First-principles data

We ran r2SCAN on La3Lu5Pd4 (space group Pm) and found that its highest vibration at Γ, without the longitudinal shift is 139 cm⁻¹, its lowest optical vibration is 40 cm⁻¹ and its frequency of La in step with its own copies is 93 cm⁻¹.
When monoclinic W₂SrO₆ (space group No. 12) is calculated with Boltzmann equation in r2SCAN+U (remark: without scattering by spins), the ratio of the best direction's lattice thermal conductivity to the worst's at 300 K by the Boltzmann equation in r2SCAN+U is 1.93, the lattice thermal conductivity in its worst direction at 300 K by the Boltzmann equation in r2SCAN+U is 3.01 W/(m K) and the mean lattice thermal conductivity at 300 K by the Boltzmann equation in r2SCAN+U is 4.69 W/(m K).
We ran r2SCAN+rVV10 on the (311) surface of SbSe2 (space group C2/m) and found that its surface energy is 0.3 J/m².
We ran Boltzmann equation in PET-MAD, on a structure that the potential relaxed and DFT didn't on tetragonal SnZnAg₂S₄ (space group No. 121) (temperature: 300) and found that its mean lattice thermal conductivity at 300 K by the Boltzmann equation in a learned potential is 1.33 W/(m K), its lattice thermal conductivity in its best direction at 300 K by the Boltzmann equation in a learned potential is 1.49 W/(m K), its lattice thermal conductivity in its worst direction at 300 K by the Boltzmann equation in a learned potential is 0.99 W/(m K), its ratio of the best direction's lattice thermal conductivity to the worst's at 300 K by the Boltzmann equation in a learned potential is 1.50, its mean lattice thermal conductivity with one isotope of each element at 300 K by the Boltzmann equation in a learned potential is 1.34 W/(m K) and its mean width of the phonons, as a share of their frequency, at 300 K by the Boltzmann equation in a learned potential is 4.27 %.
When cubic ordered Cs₀.₈₇₅Li₀.₁₂₅Pb (space group No. 205) is calculated with r2SCAN+rVV10, the formation energy is -0.4 eV per atom.
We ran r2SCAN+U on TaV3O4(PO4)4 (space group P4) and found that its net magnetic moment is 0.0 μB per atom.
We ran r2SCAN on cubic NbC₇ (space group No. 215) and found that its density is 4.65 g/cm³, its energy above competing phases is 1548 meV/atom, its cohesive energy is 6.08 eV/atom and its states at Fermi level is 0.27 per eV per atom.
When Y7In2CN4 (space group P-3m1) is calculated with r2SCAN, the shear modulus is 70 GPa and the Young's modulus is 172 GPa.
When rhombohedral Nb₂TiSrBa₄O₁₂ (space group No. 166) is calculated with r2SCAN with the gap of HSE06, with independent particles, the film's extinction coefficient k at 193 nm is 1.11 and the film's refractive index n at 193 nm is 2.22.
We ran r2SCAN+rVV10 on monoclinic Cs₂Te₂S (space group No. 9) (treated as non-magnetic) and found that its volume is 40 Å³ per atom.
When trigonal BeNH (space group No. 164) is calculated with Boltzmann equation in r2SCAN+rVV10, the mean width of the phonons, as a share of their frequency, at 300 K by the Boltzmann equation in r2SCAN is 89.05 %.
When orthorhombic PF₃ (space group No. 36) is calculated with HSE06, the calculated least direct gap is 6.91 eV.